First-principles data

[HSE06 on r2SCAN+rVV10 geometries] 5-layer stack of WS2 in AbA CaC AcA BaB AbA stacking, stacking listed bottom to top, anions in uppercase (remark: not checked against measurements): computed Eg = 1.7 eV
[rev-vdW-DF2//r2SCAN+rVV10] BuNH2 adsorbed on amorphous Al2O3 with 7.2 OH per nm², non-dissociative adsorption, θ = 0.90 nm⁻² (remark: not checked against measurements; one small patch, and a learned potential made the glass; the surface is metastable, as it has a lower form): Ead (negative values indicate attraction to the surface) = -1.57 eV